First-principles data

* a-SiO$_{2}$ (4.1 OH/nm²), reaction O-H* + Ti(NMe2)4 → O-Ti(NMe2)3* + HNMe2 (Ti(NMe2)4 = tetrakis(dimethylamido)titanium) at a full inhibitor layer of acetic acid (bound by AcOH + OH* → C2H3O2* + H2O; 3.4 per nm²), less one molecule per cell,, 10 Pa gas pressure, 1.45 nm² cell: transition-state theory on HSE06-D3(BJ)//r2SCAN+rVV10 (remark: not checked against measurements; from a constrained structure, not a true saddle; one patch of a glass that a learned potential made; the separated products may be too high; the slab has a lower form; with estimated vibrations) log10 of the net rate per site in s⁻¹, ignoring competing reactions (150 °C) 2.3, log10 of the net rate per site in s⁻¹, ignoring competing reactions (250 °C) 0.9, log10 of the net rate per site in s⁻¹, ignoring competing reactions (350 °C) -0.1